{"formula": "SiC (carborundum)", "sg": "P63mc, No. 186", "case": "4H polytype, in compression along [0001], other stresses relaxed", "xc": "DFT (r2SCAN)", "Si-C bond length (most elongated or least shortened bond) under a compressive strain of 0% [Å]": 1.883, "Si-C bond length (most elongated or least shortened bond) under a compressive strain of 0.8% [Å]": 1.881, "Si-C bond length (most elongated or least shortened bond) under a compressive strain of 2% [Å]": 1.877, "Si-C bond length (most elongated or least shortened bond) under a compressive strain of 4% [Å]": 1.872, "Si-C bond length (most elongated or least shortened bond) under a compressive strain of 6% [Å]": 1.867, "Si-C bond length (most elongated or least shortened bond) under a compressive strain of 8% [Å]": 1.862}